Simulation summary

LaYCu₄O₈ [I4̄, #82]; optPBE-vdW (remark: doubtful: it includes the strain energy of another functional's geometry); energy of mixing ΔE_mix (reference states: LaCu₂O₄ and YCu₂O₄, both in space group I41/a) 2.383 meV atom⁻¹